Q: What does ωB97X-D3(BJ) give for gaseous Ni(PF3) (name: (trifluorophosphine)nickel)?
A: The Hirshfeld charge on the Ni atom is 0.04 e and the Hirshfeld charge on the trifluorophosphine ligand is -0.04 e.

Q: What does ωB97X-D3(BJ) give for gaseous Ni(CO)(PH3)⁺ (doublet, cation of: carbonyl(phosphine)nickel)?
A: The Hirshfeld charge on the Ni atom is 0.33 e, the Hirshfeld charge on the carbonyl ligand is 0.24 e, the Hirshfeld charge on the phosphine ligand is 0.44 e, the Hirshfeld spin population on the Ni atom is 0.98, the Hirshfeld spin population on the carbonyl ligand is 0.01 and the Hirshfeld spin population on the phosphine ligand is 0.01.

Q: What does ωB97X-D3(BJ) give for gaseous Ni(OAc)⁻ (triplet, anion of: (acetato)nickel) (remark: a ground state's spin is unsure)?
A: The Hirshfeld charge on the Ni atom is -0.40 e, the Hirshfeld charge on the acetato ligand is -0.60 e, the Hirshfeld spin population on the Ni atom is 1.91 and the Hirshfeld spin population on the acetato ligand is 0.09.

Task: estimate the ωB97X-D3(BJ) result for gaseous NiCl2(NH3) (name: amminedichloronickel).
Answer: Hirshfeld charge on the Ni atom 0.34 e, Hirshfeld charge on each Cl atom -0.32 e, Hirshfeld charge on the ammine ligand 0.30 e, Hirshfeld spin population on the Ni atom 1.68, Hirshfeld spin population on each Cl atom 0.12 and Hirshfeld spin population on the ammine ligand 0.08

Q: What does ωB97X-D3(BJ) give for gaseous Ni(CO)2(py)⁻ (doublet, anion of: dicarbonyl(pyridine)nickel)?
A: The Hirshfeld charge on the Ni atom is -0.05 e, the Hirshfeld charge on each carbonyl ligand is -0.19 e, the Hirshfeld charge on the pyridine ligand is -0.57 e, the Hirshfeld spin population on the Ni atom is 0.00, the Hirshfeld spin population on each carbonyl ligand is 0.04 and the Hirshfeld spin population on the pyridine ligand is 0.92.

Task: estimate the ωB97X-D3(BJ) result for gaseous NiO⁺ (quartet, cation of: nickel monoxide).
Answer: Hirshfeld charge on the Ni atom 0.96 e, Hirshfeld charge on the O atom 0.04 e, Hirshfeld spin population on the Ni atom 1.54 and Hirshfeld spin population on the O atom 1.46

Q: What does ωB97X-D3(BJ) give for gaseous Ni(vtms)(CO)2⁻ (doublet, anion of: dicarbonyl(vinyltrimethylsilane)nickel)?
A: The Hirshfeld charge on the Ni atom is -0.10 e, the Hirshfeld charge on the vinyltrimethylsilane ligand is -0.39 e, the least positive Hirshfeld charge on one carbonyl ligand is -0.26 e, the most positive Hirshfeld charge on one carbonyl ligand is -0.25 e, the Hirshfeld spin population on the Ni atom is 0.12 and the Hirshfeld spin population on the vinyltrimethylsilane ligand is 0.24.

Task: estimate the ωB97X-D3(BJ) result for gaseous Ni(CO)3(NCMe) (name: (acetonitrile)tricarbonylnickel).
Answer: Hirshfeld charge on the Ni atom -0.07 e, Hirshfeld charge on each carbonyl ligand -0.03 e and Hirshfeld charge on the acetonitrile ligand 0.18 e